Task: estimate the r2SCAN+rVV10 result for monoclinic CuMgGaTe3 (Cm).
Answer: bulk modulus 49 GPa

Task: estimate the r²SCAN result for rhombohedral Sc2SiSe (R-3m).
Answer: density 3.96 g/cm³, energy above competing phases 57 meV/atom, cohesive energy 5.13 eV/atom and states at Fermi level 0.17 per eV per atom